DFT results

We ran r2SCAN+U on a statistically disordered mixed crystal of YTi<sub>x</sub>V<sub>1−x</sub>O<sub>3</sub> (x = 0.125) [Pnma] and found that its volume is 11.3 Å³/atom.

When Sb on Te's site in RuTe2 [Pa-3] is calculated with r2SCAN with HSE06 band edges, the transition level above valence band (0/-1) is 0.03 eV and the transition level below conduction band (0/-1) is 0.71 eV.

When the Hg vacancy (V<sub>Hg</sub>) in tetragonal Hg<sub>4</sub>BeSe<sub>5</sub> [I-4] is calculated with r2SCAN+rVV10 with HSE06 band edges (remark: further charges may be stable), the transition level above valence band (+2/0) is 0.07 eV, the transition level below conduction band (+2/0) is 0.55 eV, the transition level above valence band (0/-2) is 0.30 eV and the transition level below conduction band (0/-2) is 0.32 eV.

When the Sn–Al complex (Sn<sub>Ge</sub>–Al<sub>Ge</sub>) in Ge-I is calculated with HSE06, the binding energy (positive if they attract) (Fermi level at the valence band's top) is -0.14 eV, the binding energy (positive if they attract) (Fermi level at mid-gap) is -0.14 eV, the binding energy (positive if they attract) (Fermi level at the conduction band's bottom) is -0.14 eV and the binding energy (positive if they attract) (between neutral defects) is -0.14 eV.